Simulation summary

| compound | system | theory | remark | lower bound on the uptake rate ratio of chlorine-terminated SiGe to SiO2 at 400 °C (in orders of magnitude) | lower bound on the uptake rate ratio of chlorine-terminated SiGe to SiO2 at 500 °C (in orders of magnitude) | lower bound on the uptake rate ratio of chlorine-terminated SiGe to SiO2 at 600 °C (in orders of magnitude) | upper bound on the base-10 logarithm of the ratio of the uptake rate on chlorine-passivated SiGe to that on SiO2 at 400 °C | upper bound on the base-10 logarithm of the ratio of the uptake rate on chlorine-passivated SiGe to that on SiO2 at 500 °C | upper bound on the base-10 logarithm of the ratio of the uptake rate on chlorine-passivated SiGe to that on SiO2 at 600 °C |
|---|---|---|---|---|---|---|---|---|---|
| Si0.5Ge0.5(100)-(2×1), with one Cl on each dimer atom versus amorphous SiO2 with 4.1 OH per nm² | initial uptake of Ge2H6 with no inhibitor, precursor at 10 Pa | transition-state theory on r²SCAN+rVV10 (no better than guessing on published processes) | this method missed its lab check on sticking probabilities; first steps on ideal surfaces, not a film's selectivity; one patch of a glass that a learned potential made; the limits are for a further step that takes 1 s or no time; the slab has a lower form; this approach missed its lab check on selectivity; uptake on Cl-terminated SiGe may be too low | -5.3 | -6.4 | -7.1 | 0.3 | 0.3 | 0.3 |